[r2SCAN] Ti3VC2Si2 (space group P3m1): bulk resistivity at room temperature = 33.7 μΩ cm
[PBEsol] CoPtGe2Si2 (space group R-3m): bulk resistivity at room temperature = 17.9 μΩ cm
[PBEsol] strontium cadmium silicide SrCdSi (space group I-4m2), in the SrAgSi lattice: bulk resistivity at room temperature = 58.2 μΩ cm
[r2SCAN] Pt5Pd3 (space group R-3m): bulk resistivity at room temperature = 12.3 μΩ cm
[r2SCAN] MoNbW2C2 (space group Pm): bulk resistivity at room temperature = 14.1 μΩ cm
[PBEsol] intermetallic HfZrAg (space group I4mm): bulk resistivity at room temperature = 20.6 μΩ cm
[PBEsol] intermetallic Ag3Cu (space group P6_3/mmc): bulk resistivity at room temperature = 2.8 μΩ cm
[PBEsol] intermetallic NbPd2Al3 (space group P4/mmm): bulk resistivity at room temperature = 18.7 μΩ cm
[r2SCAN] Ti2CAs (space group R3m): bulk resistivity at room temperature = 34.8 μΩ cm
[PBEsol] intermetallic ZrAgInAl (space group Pmmm), in the ZrZnInAl lattice: bulk resistivity at room temperature = 12.6 μΩ cm
[r2SCAN] ZrHfGe2Sb2 (space group P4mm): bulk resistivity at room temperature = 22.3 μΩ cm
[PBEsol] nickel indium nitride Ni6In2N (space group Fm-3m): bulk resistivity at room temperature = 14.3 μΩ cm
[PBEsol] intermetallic TaW7 (space group P4/mmm): bulk resistivity at room temperature = 5.1 μΩ cm
[r2SCAN] hafnium monosilicide (HfSi) (space group Cmcm), in the TiSi lattice: bulk resistivity at room temperature = 7.3 μΩ cm
[r2SCAN] niobium carbide Nb3C2 (space group C2/m): bulk resistivity at room temperature = 39.5 μΩ cm
[PBEsol] CaNiGe (space group P4/nmm): bulk resistivity at room temperature = 30.5 μΩ cm
[r2SCAN] intermetallic HfNbNi (space group Ima2), in the TaNbNi lattice: bulk resistivity at room temperature = 50.4 μΩ cm
[PBEsol] V3C2Si (space group P6_3/mmc), in the Ti3C2Si lattice: bulk resistivity at room temperature = 54.7 μΩ cm
[PBEsol] ZnZrRuRh (space group F-43m): bulk resistivity at room temperature = 17.4 μΩ cm
[PBEsol] intermetallic CaRh3Ga2 (space group P6/mmm), in the LaRh3Ga2 lattice: bulk resistivity at room temperature = 22.6 μΩ cm
[PBEsol] tantalum carbide Ta3C2 (space group R-3c): bulk resistivity at room temperature = 44.1 μΩ cm
[r2SCAN] LaRhNiZn (space group R3m): bulk resistivity at room temperature = 38.7 μΩ cm
[PBEsol] titanium tungsten nitride TiW3N4 (space group P-6m2): bulk resistivity at room temperature = 27.1 μΩ cm
[PBEsol] WTaGeSi3 (space group Cm): bulk resistivity at room temperature = 13.9 μΩ cm